Computed values

tetragonal Fe$_{2}$Si$_{2}$Tb (1 0 3) surface (space group I4/mmm), Fe termination above Si / DFT-r2SCAN / work function Φ 3.90 eV